| compound | symmetry | system | method | remark | magnetization M [μB per atom] | measured |
|---|---|---|---|---|---|---|
| cubic Fe₃Al (triiron aluminide) | Fm-3m | -3.6% uniaxial deformation along [111] | HISS | doubtful: the cells may be in different spin or electronic states, so their differences needn't come from the stated change | 2.1 | unstrained Fe3Al (Fm-3m): saturation moment per atom = 1.3 μB |
| monoclinic Co₂NiAg | P2₁/m | - | r2SCAN | - | 1.1 | - |
| tetragonal Mn₂AlGaN | P4/mmm | at the lattice parameters of Mn₂RuGaN | HSE06 | - | 1.4 | - |
| tetragonal LaFeIrGa₂ | I-4m2 | - | r2SCAN | - | 0.5 | - |